Simulation summary

We ran HSE06 on a substitutional ruthenium impurity at the zinc site (RuZn) in zinc-blende ZnS (F-43m, no. 216) and found that its zero phonon line (electron capture at charge +1) is 2.07 eV, its relaxation energy (electron capture at charge +1) is 0.44 eV, its mean phonon energy (electron capture at charge +1) is 34 meV, its lower bound on the Huang Rhys factor (electron capture at charge +1) is 13.0, its classical barrier to nonradiative capture (electron capture at charge +1) is 1.53 eV and its emission peak if radiative (electron capture at charge +1) is 1.63 eV.
We ran RPBE//rev-vdW-DF2 on the reaction Rh(cyclo[CH2CHCHCHCHCH])(MeCp)* → Rh(MeCp)* + cyclo[CH2CHCHCHCHCH]* on Rh(100) (remark: this method puts whole depositions too far uphill; a bond is so stretched that an adsorbate may be little more than its pieces; a ligand is bound by another atom than usual; an adsorbate's ring lies on the surface, and has nearly left its metal) and found that its reaction energy (each species adsorbed separately) is -0.37 eV.
When Os on Sn's site in rutile SnO2 (P42/mnm) (charge +1, spin 3/2, about D2h symmetry, nucleus: Os with 6 O at 1.96 to 1.98 Å, part of the defect and with the most spin) is calculated with HSE06 (remark: transition-metal guests' couplings missed their lab check; the orbital term is left out, and may be large; the isotropic part lacks core polarization; in a test radical the isotropic part was over 25% off the all-electron value), the axial ¹⁸⁹Os hyperfine coupling b (A∥ = a + 2b) is 2.31 MHz.
When a substitutional magnesium impurity at the gallium site paired with a substitutional tin impurity at the gallium site (MgGa–SnGa) in beta-Ga₂O₃ (C2/m, no. 12) (defect charge +1, S = 1/2, Ga positions (6 × O, d_avg = 2.00 Å) and (6 × O, d_avg = 2.00 Å), ~C1 point symmetry) is calculated with PBEsol on HSE06 geometries, the net spin on all the Ga atoms is -0.01 electrons, the net spin on all the Mg atoms is 0.00 electrons, the net spin on all the O atoms is 1.02 electrons and the net spin on all the Sn atoms is 0.00 electrons.